| Crystal | Symmetry | Functional | Result |
|---|---|---|---|
| HP-LaPdSn | - | DFT-r2SCAN | total magnetic moment per atom 0.00 Bohr magnetons per atom |
| HgMoS2 | R3m | r2SCAN+rVV10 | total magnetic moment per atom 0.00 Bohr magnetons per atom |
| Cs2HgS2 | Pbam | r2SCAN+rVV10 | ΔEf -1.05 eV atom⁻¹ |
| Zn2MnSnO6 | P-1 | r2SCAN+U+rVV10 | total magnetic moment per atom 0.00 Bohr magnetons per atom |
| Y3MoN5 | Pbcm | DFT-r2SCAN | total magnetic moment per atom 0.00 Bohr magnetons per atom |
| ThVO4 | I4_1/amd | r2SCANh | total magnetic moment per atom 0.00 Bohr magnetons per atom |
| RbBC8 | P-62m | DFT-r2SCAN | mean atomic volume 14.1 Å³ per atom |
| Bi2SnO6 | P-31c | DFT-r2SCAN | theoretical band gap 1.41 eV |